Formula	Space group	Case	Theory	Remark	Result
otherwise H-terminated Si(001)-(2×1)	-	reaction BH2* + H* → BH* + H2(g) (elimination from an adsorbed fragment; the group's H leaves with the other site's H) at the two atoms of one dimer (Si-BH2 and Si-H), surface supercell of 2.36 nm²	r²SCAN+rVV10	-	ZPE contribution to the activation energy -0.13 eV
dissociation of adsorbed cyclo[C(CHC)CH(O)CHCCHCH] into cyclo[C(CHC)CH(O)CHCCCH]* and H* on Ru(10-11)	-	-	optB88-vdW//rev-vdW-DF2	the same calculation in rev-vdW-DF2 missed its lab check	ETS − EIS, with the adsorbed reactant as initial state 0.75 eV
SiCl* on the Si-terminated hexagonal MoSi2(10-11) surface	-	-	rev-vdW-DF2	-	shortest Si(adsorbate)–Si(surface) bond length 2.45 Å; smallest bond length between Si of the adsorbate and Mo of the surface 2.58 Å; d(Si–Cl) in the adsorbate 2.08 Å
dried amorphous SiO2 surface with strained, exposed Si and a free OH density of 1.4 nm⁻²	-	C atom (in C8H24N4Ta; bonded to 3 H and N; one of 8 alike) of reacted Ta(NMe2)5 (split into C8H24N4Ta (on O) and C2H6N (on Si)), 0.69 nm⁻² coverage	HSE06 ΔSCF on r²SCAN+rVV10 geometries	not checked against measurements; one small patch, and a learned potential made the glass; the surface is metastable, as it has a lower form; other products may be lower	core-level C 1s binding-energy shift (relative to C bonded to 3 H and N in gaseous Ta(NMe2)5) 0.23 eV
amorphous InGaZnO4 (a-InGaZnO4)	-	O atom (neighbours Ga at 1.92 Å (which has 4 O), Zn at 1.97 Å (4 O), In at 2.13 Å (5 O), Zn at 2.25 Å (5 O); 2.48 Å from the defect) at an O vacancy (charge 0; the missing O was bonded to 3 In and 1 Ga; nearest metals Ga at 1.8 Å, In at 2.0 Å, In at 2.3 Å, In at 2.6 Å and Ga at 3.6 Å)	LAK ΔSCF on r²SCAN geometries	not checked against measurements; a learned potential made the glass; it may ionize in a larger cell	XPS chemical shift ΔEb of the O 1s level relative to its mean in the defect-free film 0.18 eV
diamond-cubic germanium	Fd-3m, no. 227	interstitial Ni, neutral charge state	HSE06 (partly with r²SCAN force constants) + T-matrix and Boltzmann transport	the same calculation in r2SCAN missed its lab check; rough, as an atom is too loosely held to be harmonic	κ_lat(300 K) at a defect concentration of 1×10¹⁷ cm⁻³ 66.4 W/m·K; phononic thermal conductivity at 300 K with 1 × 10¹⁸ defects per cubic centimeter 66.0 W/m·K; phononic thermal conductivity at 300 K with 1 × 10¹⁹ defects per cubic centimetre 62.3 W/m·K; κph (T = 300 K, N_def = 1 × 10²⁰ cm⁻³) 46.6 W/m·K; phonon heat conductivity for 1 × 10²¹ defects per cubic centimeter at 300 K 24.2 W/m·K
a-InGaZnO (In:Ga:Zn = 1:1:2)	-	Ga atom (bonded to 4 O; 2.68 Å from the defect) at an O vacancy holding one H (charge +1; as H on metal; the missing O was bonded to 1 In, 1 Ga and 2 Zn; nearest metals In at 2.0 Å, Zn at 2.3 Å, Zn at 2.4 Å, Ga at 2.7 Å and Zn at 3.5 Å)	r2SCAN meta-GGA	such values missed their lab check; a learned potential made the glass; includes a lasting rearrangement of the glass	NQCC C_Q for Ga-71 24.8 MHz; EFG tensor asymmetry 0.46
Rh (rhodium metal)	Fm-3m, no. 225	iridium replacing rhodium at the 60-degree (1/2)⟨110⟩ dislocation, b = 1/2⟨110⟩, ξ ∥ ⟨110⟩, (111) glide plane, defect repeated periodically every 8.0 Å along the line	RPBE on PBEsol geometries	the same calculation in r2SCAN missed its lab check in other metals	defect–dislocation interaction energy, with attraction counted as positive 0.01 eV
HCOOH* → HCO* + OH* on Mo(110) precovered with 10.7 F atoms/nm²	-	A = 1.12 nm²	harmonic transition-state theory on RPBE//rev-vdW-DF2	the layer rearranges into a higher form than its reference, and a lower one may exist; the layer has a lower arrangement that the search missed; the barrier may be too high, as the path starts above the reactants' lowest state	base-10 logarithm of the forward reaction rate constant in s⁻¹ at 200 °C 6.4; base-10 logarithm of the forward reaction rate constant in s⁻¹ at 300 °C 7.6; base-10 logarithm of the forward reaction rate constant in s⁻¹ at 400 °C 8.4; log10 of the reverse rate coefficient in s⁻¹ per surface site at 300 °C, for unit coverages of the reacting species -5.2
the reaction Ir(C2H4)(Cp)* → Ir(Cp)* + C2H4* on Ir(111)	-	-	harmonic transition-state theory on rev-vdW-DF2	this method missed its lab check on barriers; the barrier may be far too high, as the path may not begin at the reactant's lowest pose	base-10 logarithm of the forward reaction rate constant in s⁻¹ at 200 °C 3.3; base-10 logarithm of the forward reaction rate constant in s⁻¹ at 300 °C 5.2; base-10 logarithm of the forward reaction rate constant in s⁻¹ at 400 °C 6.5; log10 of the reverse rate coefficient in s⁻¹ per surface site at 300 °C, for unit coverages of the reacting species 1.4
B4 zinc(II) oxide	-	substitutional Sc impurity at the Zn site, atoms exchanged with reservoirs of the pure elements	HSE06 hybrid DFT	a hybrid suits this metal reservoir poorly; not checked against measurements	formation energy (EF = Eg/2) -5.39 eV; favoured charge state with the Fermi energy at the middle of the band gap 1 e; ΔEf(q = +1) with the Fermi energy at the VBM -6.67 eV
a-InGaZnO (In:Ga:Zn = 2:1:1)	-	O atom (bonded to 2 In and 1 Ga; 3.40 Å from the defect) at an O vacancy (charge +2; the missing O was bonded to 2 In and 1 Zn; nearest metals In at 2.5 Å, In at 2.5 Å, Zn at 2.6 Å, Ga at 2.7 Å and Ga at 3.4 Å)	LAK on r²SCAN geometries	such values missed their lab check; a learned potential made the glass	NQCC C_Q for ¹⁷O 4.96 MHz
amorphous Si3N4 with 4.3 NH2 and 4.3 NH per nm²	-	reaction N-[C3H7Cl2Si]* + HfCp(NMe2)3 → N-Hf(C5H5)(NMe2)2* + [C3H7Cl2Si]NMe2 (HfCp(NMe2)3 = (cyclopentadienyl)tris(dimethylamido)hafnium) at a full inhibitor layer of trichloro(propyl)silane (bound by Si(nPr)Cl3 + H* → SiC3H7Cl2* + HCl; 2.6 per nm²), 1.16 nm² cell	rev-vdW-DF2//r²SCAN+rVV10	not checked against measurements; from a constrained structure, not a true saddle; its edge-sharing tetrahedra may be unusually reactive; one patch of a glass that a learned potential made; the slab has a lower form	ETS relative to the separated reactants 6.50 eV; activation energy from the adsorbed state 7.19 eV
monoclinic hafnia	-	substitutional C impurity at the Hf site, under the most favourable growth conditions for the dopant, Δμ_C = -1.89 eV and Δμ_Hf = -9.21 eV relative to the elemental phases	r²SCAN with HSE06 band edges	not checked against measurements	ΔEf(q = +4) with the Fermi energy at the VBM 1.63 eV; ΔEf(q = +3) with the Fermi energy at the VBM 0.92 eV; ΔEf(q = 0) with the Fermi energy at the VBM 2.19 eV; ΔEf(q = -1) with the Fermi energy at the VBM 6.44 eV; ΔEf(q = -2) with the Fermi energy at the VBM 10.49 eV; ΔEf(q = -3) with the Fermi energy at the VBM 15.34 eV
aqueous [Cd(C3H4N2)(OH)(H2O)4]⁺ ion	-	octahedral, singlet, ligand bound by 1 ring N, protonated at ring N; ligand, in any protonation state: imidazole	B3LYP-D4/C-PCM with no outer waters	-	highest harmonic frequency 3839 cm-1
amorphous Al2O3 with 7.2 F per nm², with adsorbed PH3	-	coverage 0.90 × 10¹⁴ cm⁻², molecular state	r²SCAN+rVV10	one small patch, and a learned potential made the glass; the surface is metastable, as it has a lower form	shortest P_ads–Al_surf bond distance 2.54 Å; largest adsorption-induced change in P-H bond length -0.012 Å
Ag at the [-111] Σ13 (431) symmetric tilt grain boundary in fcc Cu	-	on a Cu site at a distance of 1.3 Å from the grain boundary plane, 1 solute atom per 0.98 nm² of boundary	r2SCAN meta-GGA	this method missed its lab check	E_seg vs. substitutional solute in bulk Cu (E_seg < 0: segregation favored) -0.27 eV
[Fe(C3H7NO2)(OH)(H2O)4]²⁺(aq)	-	octahedral, sextet, ligand bound by 1 carboxyl O, protonated at amine N; ligand, in any protonation state: L-alaninate	B3LYP-D4/C-PCM with 12 explicit outer waters	-	mean length of the Fe–O bonds to the ligand's carboxyl donors 2.065 Å; mean bond length ⟨Fe–OH⟩ 1.883 Å; mean Fe–O(aqua) distance 2.095 Å; number of H-bonds donated to outer-shell waters 9; number of HOH···solute hydrogen bonds from the outer waters 3
F atom loss from gaseous RhF4 to form RhF3	-	-	PBE0-D3(BJ)//ωB97X-D3(BJ)	not checked against measurements	bond dissociation energy D_0 2.73 eV
dimerized (100) surface of Si0.5Ge0.5 with (2×1) periodicity and one hydrogen atom adsorbed on each dimer atom	-	surface Si atom (bonded to H, Si and Ge, and to C of the adsorbate; level with the adsorbate-free surface's top heavy atom) beside reacted GaMe3 (split into C2H6Ga (on Ge) and CH3 (on Si)), 0.82 nm⁻² coverage	PBEsol ΔSCF on r²SCAN+rVV10 geometries	its lab check passed, but had no case like this; one random arrangement of the alloy; other products may be lower	Si 2p3/2 XPS binding energy referred to the vacuum level of the surface before adsorption and calibrated to a single measured peak 104.44 eV; XPS chemical shift of Si 2p3/2 from the substrate component 0.36 eV
gaseous RuF2(CO)2	-	name: dicarbonyldifluororuthenium	ωB97X-D3(BJ)	a ground state's spin is unsure	Hirshfeld atomic charge of Ru 0.63 e; Hirshfeld charge on each F atom -0.35 e; Hirshfeld charge per carbonyl ligand 0.04 e
interstitial W atom inside a free-standing 2H-WSe2 monolayer at +4% biaxial strain	-	-	rev-vdW-DF2	-	preferred charge state when the Fermi level lies at the middle of the band gap 0.00 e
gaseous CF2Br	-	name: bromodifluoromethyl radical	ωB97X-D3(BJ)	-	ω_harm (mode 1 of 6, numbered by increasing wavenumber) 315 cm-1; ω_harm (mode 2 of 6, numbered by increasing wavenumber) 340 cm-1; ω_harm (mode 3 of 6, numbered by increasing wavenumber) 580 cm-1; ω_harm (mode 4 of 6, numbered by increasing wavenumber) 694 cm-1; ω_harm (mode 5 of 6, numbered by increasing wavenumber) 1183 cm-1; ω_harm (mode 6 of 6, numbered by increasing wavenumber) 1240 cm-1
a-In-Zn-O (cation ratio In:Zn = 2:1)	-	In atom (with a share of the trapped electrons; neighbours O at 2.05, 2.18, 2.19 and 2.30 Å; nearest metal In at 2.83 Å; 2.03 Å from the defect) at an O vacancy (charge 0; the missing O was bonded to 3 In; nearest metals In at 1.6 Å, In at 2.0 Å, In at 2.3 Å, In at 3.6 Å and In at 3.6 Å)	LAK ΔSCF on r²SCAN geometries	not checked against measurements; a learned potential made the glass; it may ionize in a larger cell	XPS chemical shift ΔEb of the In 3d level relative to its mean in the defect-free film -0.42 eV